α-cristobalite SiO2(101) with 4.9 NH2 per nm², etch step (*O)3Si(NH2) + HF(g) + NH3(g) → (*O)2SiF(NH2) + *OH + NH3(g) (HF breaking the Si-O back bond, with NH3 as the proton's relay), simulation box with 1.63 nm² in-plane area by HSE06-D3(BJ)//r²SCAN+rVV10 with a CCSD(T) cluster correction (remark: r2SCAN+rVV10 missed its lab check on barriers; the surface is metastable, as it has a lower form) => activation barrier (from the adsorbed state) 1.04 eV, transition-state energy (relative to the separated reactants) -0.04 eV, reverse barrier (from an intermediate) 0.16 eV
W_3/Si(100)-p(2×2), clean, asymmetric dimers, putative global minimum, unreacted with the surface by r²SCAN+rVV10 (remark: this method missed its lab check; may include a change of the surface itself; an atom lies within the surface; rests on an intact structure that is metastable against reacting with the surface) => energy to detach one atom as an isolated adatom 0.65 eV
gas-phase oxidative addition Mo(CH2CHCH2)Cp(CO) + Si2H6 → Mo(CH2CHCH2)(SiH3)2Cp(CO) by r²SCAN-D4//ωB97X-D3(BJ) (remark: the same calculation in ωB97M-V missed its lab check on transition metals' reaction enthalpies) => reaction enthalpy at 298 K -153.5 kJ/mol
dissociation of adsorbed SiH2I into adsorbed SiH2 and I on Mo(110) by rev-vdW-DF2 (remark: this method missed its lab check; the saddle is mainly another motion than the bond's breaking) => activation barrier from the adsorbed reactant 0.32 eV
gas-phase reaction Al(CH3CH(CH3)O)(N(CH3)2)2 → Al(N(CH3)2)2 + CH3CH(CH3)O by a collision-limit estimate on CCSD(T)//PBE0-D3(BJ) with Lindemann falloff (remark: not checked against measurements) => log10 of an upper bound on the rate constant in s⁻¹ (300 °C, in 100 Pa of N2) -25.0
4H-silicon carbide, H(i)–Be(Si) center, 4H polytype, charge -1, nearly C3v symmetry, local vibrational mode: the 2nd highest of 4, mostly of atoms other than the defect's H and Be, in a phonon gap by HSE06 at r²SCAN's lattice (remark: its lab check passed, but had no case like this) => harmonic wavenumber 719 cm-1
gas-phase reaction Ga(NMe2)3 + H2S → Ga(NMe2)2(SH) + HNMe2 by CCSD(T)//PBE0-D3(BJ) (remark: not checked against measurements; the reactants first form a complex; the barrier from the reactants' complex may be much higher) => activation enthalpy at 298 K (one step, from separated reactants) -1.9 kJ/mol
Au2 cluster on Ag(111), unreacted with the surface by PBEsol (remark: the same calculation in r2SCAN+rVV10 missed its lab check) => energy of the heaped or upright form less the flat-lying form 1.26 eV
InGaZnO4 (amorphous), O atom (neighbours Zn at 1.88 Å (which has 4 O), Zn at 1.89 Å (3 O), In at 2.18 Å (6 O); 2.64 Å from the defect) at interstitial H (charge -1; as H on metal; nearest metals Ga at 1.6 Å, Zn at 1.8 Å, Zn at 2.9 Å, Zn at 3.2 Å and Zn at 3.3 Å) by LAK ΔSCF on r²SCAN geometries (remark: not checked against measurements; a learned potential made the glass; the structure isn't a minimum in HSE06; usually not the lowest form at this charge; without the cell's charged background, about 0.2 eV higher per unit of positive charge) => core-level O 1s binding-energy shift (relative to its element's mean in the defect-free film) -0.84 eV
gas-phase reaction SnH3 → SnH2 + H by a collision-limit estimate on ωB97M(2)//PBE0-D3(BJ) (remark: not checked against measurements) => log10 of an upper bound on the high-pressure rate constant in s⁻¹ (200 °C) -6.5, log10 of an upper bound on the high-pressure rate constant in s⁻¹ (300 °C) -2.6, log10 of an upper bound on the high-pressure rate constant in s⁻¹ (400 °C) 0.2
free-standing (01-11) film of 6 cation layers cut from hexagonal (P-3m1) La2O3, 3.9 × 3.9 × 6.1 Å cell setting, 2×1 lateral supercell, uptake of 1 NH3 per 55 Å² of each surface by LDA on r²SCAN+rVV10 geometries (remark: not checked against measurements) => surface energy (mean of both faces, relative to the crystal and free NH3 at 0 K) 0.6 J/m2, energy relative to the bulk hexagonal (P-3m1) phase and free NH3 at 0 K 172.3 meV per cation, energy change from the bare film (per NH3 taken up, negative if favorable) -0.854 eV
zinc oxide (ZnO), O vacancy, neutral defect, directionally averaged by HSE06 (partly with r²SCAN force constants) + T-matrix and Boltzmann transport (remark: the same calculation in r2SCAN missed its lab check; a lower structure may have been missed; this charge state may not be the stable one) => threshold defect concentration (lowering the lattice thermal conductivity at 300 K by 10%) 1.7e+19 cm⁻³, threshold defect concentration (lowering the lattice thermal conductivity at 300 K by 50%) 2.9e+20 cm⁻³